Compound & Symmetry & Method & Remark & Highest phonon wavenumber at q = 0 (without LO–TO splitting) [cm^-1] \\
\hline
ordered InP₀.₈₇₅As₀.₁₂₅ & Fmm2 & MACE-MPA-0+D3(BJ) (machine-learned potential) & without LO-TO splitting & 330 \\
Cu2Ga2Sn & P-3m1 & PET-OMat-S (machine-learned potential) & without LO-TO splitting & 167 \\
MgHfPtZn & P4₂/mmc & PET-OMAD-S (machine-learned potential) & without LO-TO splitting & 283 \\
ordered Rb₀.₅K₀.₅Br₀.₅I₀.₅ & P4/mmm & PET-OMat-S+D3(BJ) (machine-learned potential) & without LO-TO splitting & 117 \\
PbNb₂S₆ & P3̄1m & DFT (PBEsol) & without LO-TO splitting & 369 \\
UIrGa5 & P4/mmm & DFT (PBEsol) & without LO-TO splitting & 248 \\
BaCoO₂ & P4/nmm & PET-OMat-S (machine-learned potential) & not the ground state; without LO-TO splitting & 436 \\
GaAl3P3Sb & R3m & MACE-MPA-0 (machine-learned potential) & without LO-TO splitting & 390 \\
Rh₅CuAl₆ & Cmmm & SevenNet-l3i5 (machine-learned potential) & without LO-TO splitting & 375 \\
VSTe & I2₁2₁2₁ & MACE-MPA-0 (machine-learned potential) & without LO-TO splitting & 394 \\
C10H8ClNO2S & P-1 & SevenNet-0+D3(BJ) (machine-learned potential) & without LO-TO splitting & 3279 \\
Cs₂LuScSe₄ & R3̄m & SevenNet-0 (machine-learned potential) & without LO-TO splitting & 227 \\